Calculated properties

Calculations on a (011) slab of orthorhombic Ba6Ge5N2 (space group Pmmn, no. 59) (half a plane of Ba termination above Ge) with r2SCAN meta-GGA yield an outward relaxation of surface Ba atoms relative to the slab center of -0.01 Å. With r2SCAN+rVV10, we obtain for the (11-20) surface of CdZnTe2 (space group R3m) (ending in CdZnTe2 over CdZnTe2) an outward relaxation of surface Zn atoms relative to the slab center of -0.67 Å and an outward relaxation of surface Cd atoms relative to the slab center of -0.47 Å. Calculations on a (112) slab of orthorhombic NiSeO4 (nickel(II) selenate) (space group Cmcm, no. 63) (O termination above O) with r2SCAN+U yield an outward relaxation of surface O atoms relative to the slab center of 0.11 Å. With r2SCAN meta-GGA, we obtain for the (010) surface of TlTi5Se8 (space group C2/m) (ending in TlTi5Se8 over TlTi5Se8) an outward relaxation of surface Tl atoms relative to the slab center of -0.08 Å. Calculations on a (001) slab of orthorhombic ErCoSi (space group Pnma, no. 62) (Er termination above Si) with r2SCAN meta-GGA yield an outward relaxation of surface Er atoms relative to the slab center of -0.39 Å. With r2SCAN+rVV10, we obtain for a (001) slab of orthorhombic CsLa2CuSe4 (space group Cmcm, no. 63) (half a plane of CsCuSe termination above Se) an outward relaxation of surface Cu atoms relative to the slab center of -0.36 Å, an outward relaxation of surface Se atoms relative to the slab center of 0.09 Å and an outward relaxation of surface Cs atoms relative to the slab center of -0.11 Å. Calculations on a (10-11) slab of rhombohedral AgCSO3F3 (silver(I) triflate) (space group R-3, no. 148) (F termination above O (out of AgO), F, C (out of CF), S, O, F (out of CF), O, Ag (out of AgO) and F) with r2SCAN+rVV10 yield an outward relaxation of surface F atoms relative to the slab center of -0.52 Å. With r2SCAN meta-GGA, we obtain for a (111) slab of orthorhombic Pt2PdAl (space group Fmmm, no. 69) (Pd termination above PtAl) an outward relaxation of surface Pd atoms relative to the slab center of -0.04 Å. Calculations on the (001) surface of Rb2ZnH4 (space group Pnma) (ending in Rb over 2 H) with r2SCAN meta-GGA yield an outward relaxation of surface Rb atoms relative to the slab center of -0.06 Å. Calculations on a (20-1) slab of monoclinic Ni3ZnB2 (space group C2/m, no. 12) (B termination above Ni) with r2SCAN meta-GGA yield an outward relaxation of surface B atoms relative to the slab center of -0.17 Å. With r2SCAN meta-GGA, we obtain for the (100) surface of Ni3P (space group Cmcm) (ending in Ni3P over Ni3P) an outward relaxation of surface P atoms relative to the slab center of 0.04 Å. With r2SCAN meta-GGA, we obtain for a (10-110) slab of rhombohedral YFe2O4 (space group R-3m, no. 166) (O termination above Fe (out of FeO), O, O (out of FeO), Y, FeO and O) an outward relaxation of surface O atoms relative to the slab center of -0.38 Å. With r2SCAN meta-GGA, we obtain for a (101) slab of orthorhombic SrMgGe (space group Pnma, no. 62) (SrGe termination above Sr) an outward relaxation of surface Ge atoms relative to the slab center of -0.15 Å and an outward relaxation of surface Sr atoms relative to the slab center of 0.17 Å. With r2SCAN meta-GGA, we obtain for a (111) slab of double perovskite Ba2TmNbO6 (half a plane of Tm termination above BaO3) an outward relaxation of surface Tm atoms relative to the slab center of -0.20 Å. Calculations on the (20-1) surface of CrP2 (space group C2/m) (ending in P over P and Cr) with r2SCAN meta-GGA yield an outward relaxation of surface P atoms relative to the slab center of 0.03 Å. Calculations on a (0001) slab of rhombohedral Co2Ir3 (space group R-3m, no. 166) (Ir termination above Co, Ir and Co) with r2SCAN meta-GGA yield an outward relaxation of surface Ir atoms relative to the slab center of -0.02 Å. Calculations on a (101) slab of orthorhombic YB (space group Pnma, no. 62) (2 Y termination above Y) with r2SCAN meta-GGA yield an outward relaxation of surface Y atoms relative to the slab center of -0.07 Å. With r2SCAN meta-GGA, we obtain for a (001) slab of monoclinic Sc2NiGeSi (space group C2/m, no. 12) (Sc termination above Ge) an outward relaxation of surface Sc atoms relative to the slab center of -0.06 Å. With r2SCAN meta-GGA, we obtain for a (001) slab of D022 VPt3 (half a plane of Pt termination above VPt) an outward relaxation of surface Pt atoms relative to the slab center of -0.41 Å. With r2SCAN meta-GGA, we obtain for a (111) slab of L21 ScPt2Sn (half a plane of Sn termination above Pt) an outward relaxation of surface Sn atoms relative to the slab center of -0.14 Å. Calculations on the (001) surface of Cu2MoO4 (space group Fddd) (ending in Cu over 2 O) with r2SCAN meta-GGA yield an outward relaxation of surface Cu atoms relative to the slab center of -0.09 Å. Calculations on a (001) slab of tetragonal Bi3O2S3 (space group I4/mmm, no. 139) (S termination above Bi) with r2SCAN+rVV10 yield an outward relaxation of surface S atoms relative to the slab center of -0.03 Å. With r2SCAN+rVV10, we obtain for the (0001) surface of WMoSe4 (space group P-3m1) (ending in Se over Mo, Se, Se and W) an outward relaxation of surface Se atoms relative to the slab center of 0.00 Å. With r2SCAN+rVV10, we obtain for a (010) slab of monoclinic Ba2TiS4 (space group P2_1/m, no. 11) (S termination above Ba2TiS2) an outward relaxation of surface S atoms relative to the slab center of -0.10 Å. Calculations on the (10-1) surface of Sc2Se3 (space group C2/m) (ending in Sc2Se3 over Sc2Se3) with r2SCAN meta-GGA yield an outward relaxation of surface Sc atoms relative to the slab center of -0.16 Å. With r2SCAN meta-GGA, we obtain for a (110) slab of cubic Co3FeS4 (space group P-43m, no. 215) (half a plane of Co2S2 termination above CoFeS2) an outward relaxation of surface Co atoms relative to the slab center of -1.98 Å and an outward relaxation of surface S atoms relative to the slab center of -0.25 Å. With r2SCAN meta-GGA, we obtain for a (103) slab of tetragonal LaNi2P2 (space group I4/mmm, no. 139) (Ni termination above P) an outward relaxation of surface Ni atoms relative to the slab center of -0.62 Å. Calculations on a (100) slab of tetragonal LaRhC2 (space group P4_1, no. 76) (La2C termination above Rh2C3) with r2SCAN meta-GGA yield an outward relaxation of surface C atoms relative to the slab center of -0.03 Å. Calculations on a (001) slab of orthorhombic TaIrSi (space group Pnma, no. 62) (Ir termination above Si) with r2SCAN meta-GGA yield an outward relaxation of surface Ir atoms relative to the slab center of -0.22 Å. Calculations on the (10-10) surface of ThIrAl (space group P-62m) (ending in Th over Ir) with r2SCAN meta-GGA yield an outward relaxation of surface Th atoms relative to the slab center of -0.16 Å. With r2SCAN meta-GGA, we obtain for a (001) slab of monoclinic BaGe2F6 (space group C2/c, no. 15) (F termination above F and F) an outward relaxation of surface F atoms relative to the slab center of 0.01 Å. Calculations on a (010) slab of monoclinic K17Fe5O16 (space group Cm, no. 8) (K termination above K and O) with r2SCAN+U yield an outward relaxation of surface K atoms relative to the slab center of -0.22 Å.